{"compound": "rhodium platinum indium boride (Rh₂PtInB)", "space_group": "#123", "method": "PBEsol", "average volume per atom [Å³ per atom]": 14.0}
{"compound": "zinc gallium oxide (Zn₂Ga₂O₅)", "space_group": "#160", "system": "-3% biaxial strain in the (10-10) plane", "method": "r2SCAN+D4", "average volume per atom [Å³ per atom]": 10.5}
{"compound": "Hg₄SSe₂Te", "space_group": "#160", "method": "HSE06", "average volume per atom [Å³ per atom]": 30.0}
{"compound": "intermetallic IrAgCu₂", "space_group": "#123", "system": "at 10 GPa", "method": "PBEsol", "average volume per atom [Å³ per atom]": 12.8}
{"compound": "gallium carbide (Ga₃C)", "space_group": "#166", "method": "PET-OMat-S (machine-learned potential)", "average volume per atom [Å³ per atom]": 14.8}
{"compound": "mercury phosphide (HgP₂)", "space_group": "#33", "system": "+1.5% uniaxial strain along [001]", "method": "PET-OMat-S (machine-learned potential)", "average volume per atom [Å³ per atom]": 24.0}
{"compound": "scandium zinc gallium silicide (ScZnGaSi)", "space_group": "#47", "method": "r2SCAN", "average volume per atom [Å³ per atom]": 16.0}
{"compound": "lanthanum titanium aluminum carbide (La₃Ti₃Al₂C₂)", "space_group": "#69", "method": "SCAN", "average volume per atom [Å³ per atom]": 20.8}
{"compound": "InAl₃P₃Sb", "space_group": "#25", "system": "-1.5% biaxial strain in the (001) plane", "method": "PET-OMAD-S (machine-learned potential)", "average volume per atom [Å³ per atom]": 23.2}
{"compound": "HfZr₂Co₃Zn₃In₃", "space_group": "#44", "method": "optB88-vdW", "average volume per atom [Å³ per atom]": 16.5}
{"compound": "D019 Ni₃In", "method": "HISS", "remark": "doubtful", "average volume per atom [Å³ per atom]": 13.8}
{"compound": "intermetallic TiRhCo₄", "space_group": "#216", "method": "MACE-MPA-0 (machine-learned potential)", "average volume per atom [Å³ per atom]": 12.3}
{"compound": "Al₂In₂NP₂As", "space_group": "#6", "method": "SOGGA11", "average volume per atom [Å³ per atom]": 20.6}
{"compound": "tantalum niobium aluminum boride (TaNb₂AlB₈)", "space_group": "#191", "method": "PBEsol", "average volume per atom [Å³ per atom]": 9.0}
{"compound": "NaCl-type lanthanum monoxide", "system": "+1.5% biaxial strain in the (001) plane", "method": "rVV10", "average volume per atom [Å³ per atom]": 18.0}
{"compound": "intermetallic TaCuAl₄", "space_group": "#123", "method": "PBEsol", "average volume per atom [Å³ per atom]": 17.6}